First-principles data

With LDA, we obtain for Zr5Co in P4/mmm a density of states within about 0.2 eV of the Fermi level of 1.142 states/eV per atom.
With PBEsol, we obtain for PoAlGaSe4 in I-4 a static dielectric constant of 15.